Computed values

| Formula | Space group | Case | Theory | Remark | Result | experimental value |
|---|---|---|---|---|---|---|
| monoclinic Al3Ba2InSe4Te4 | #6 | - | GGA-PBEsol | - | volume per atom 32.0 Å³ per atom | - |
| orthorhombic BiO4P | #63 | - | r2SCAN+D4 | - | static dielectric constant 72.7 | - |
| HP1-S2Si | - | - | r2SCAN50 | - | calculated minimum direct energy gap 7.078 eV | - |
| tetragonal BaLi2Se2 | #139 | keeping the Li2BaTe2 lattice | HSE | - | calculated minimum direct energy gap 2.865 eV | - |
| Cs2CaZn2Se3S | Cm | - | HSE | - | mean bond length between the Ca site and its 10 nearest neighbours 3.196 angstrom | - |
| rhombohedral AgCNS | #160 | +0.5% [1-100] uniaxial strain | MACE-MPA-0 (machine-learned potential) | - | strain energy per atom -0.548 meV atom⁻¹; longitudinal stress in uniaxial tension (+) or compression (−) -0.158 GPa | - |
| hexagonal GeNi2SiY2 | #187 | - | revTPSS | doubtful: it includes the strain energy of another functional's geometry | formation enthalpy -0.81 eV atom⁻¹ | - |
| AlN | - | -1.2% biaxial strain parallel to (10-10) | HSE06+BSE | - | index of refraction n at a wavelength of 589 nm accounting for electron-hole attraction 2.217 | unstrained AlN (wurtzite, P63mc): refractive index 2.15 (300 K, infrared) |
| trigonal LaMgNi2P2 | #164 | - | MACE-MPA-0 (machine-learned potential) | - | formation enthalpy -0.91 eV atom⁻¹ | - |
| tetragonal Hf2Te | #139 | - | MS2 | - | volume per atom 21.1 Å³ per atom | - |
| rhombohedral AlGa3N2Sb2 | #160 | - | r2SCAN+SOC | - | formation enthalpy -0.13 eV atom⁻¹ | - |
| rhombohedral Al2BiSe | #166 | - | HSE | - | lowest zone-center optical phonon frequency (negative if imaginary) 59.60 cm⁻¹ | - |
| monoclinic AuPd4Sn | #12 | -0.75% [001] uniaxial strain | r²SCAN | without LO-TO splitting | highest Γ-point phonon frequency 195 cm⁻¹ | - |
| RbSnGaF6 | P1 | - | PET-MAD-S 1.6 (machine-learned potential) | doubtful | arithmetic mean of the Voigt and Reuss shear moduli 14.08 GPa; VRH-averaged elastic modulus E 34.96 GPa; ν (Hill average) 0.241; polycrystalline longitudinal sound velocity 3.048 km s⁻¹; polycrystalline transverse sound velocity 1.780 km s⁻¹; elastic-constant Debye temperature T_D 232.7 K | - |
| tetragonal AgAlAu2 | #123 | - | r²SCAN | - | ρ_0λ along c 12.88 10⁻¹⁶ Ω m² | - |
| orthorhombic Br2Cs2F2Pt | #25 | - | DD-r2SCANH | - | calculated VBM–CBM gap 5.55 eV | - |
| tetragonal Ca2LiNTe | #123 | - | GGA-PBEsol | - | arithmetic mean of the Voigt and Reuss shear moduli 46.45 GPa; VRH-averaged elastic modulus E 110.2 GPa; elastic tensor component C11 130.9 GPa; elastic tensor component C12 25.32 GPa; elastic tensor component C13 31.79 GPa | - |
| orthorhombic B2Ru | - | [001], [100] shear strain component = +1.5% | mBEEF | - | near-Fermi-level density of states (DOS, window half-width ≈ 0.2 eV) 0.184 states/eV per atom; strain energy per atom 0.626 meV atom⁻¹; shear stress τ 1.544 GPa | - |
| tetragonal Ba5Se4Te | #87 | keeping the Sr5Se4Te lattice | GGA-PBEsol | without LO-TO splitting | highest Γ-point phonon frequency 180 cm⁻¹ | - |
| monoclinic NNb2Ta | #12 | - | HSE | - | formation enthalpy -0.73 eV atom⁻¹ | - |
| orthorhombic Nb2Pd | #69 | +1% equibiaxial strain in (100), other strain components zero | HSE12s | - | lowest zone-center optical phonon frequency (negative if imaginary) 74.23 cm⁻¹ | - |
| hexagonal Ca2IN | #194 | +3% biaxial strain parallel to (10-10) | r2SCAN+D3(BJ)-ATM | - | calculated VBM–CBM gap 2.68 eV | - |
| L12 NiPt3 | #221 | - | HSE | doubtful | volume per atom 14.4 Å³ per atom | - |
| CsCl-type InPd | - | +2% biaxial strain parallel to (111) | TM | - | near-Fermi-level density of states (DOS, window half-width ≈ 0.2 eV) 0.338 states/eV per atom; ⟨v_F⟩ 10.32 10⁵ m/s; strain energy per atom 9.400 meV atom⁻¹; ⟨σ_∥⟩ (tension positive) 4.691 GPa | - |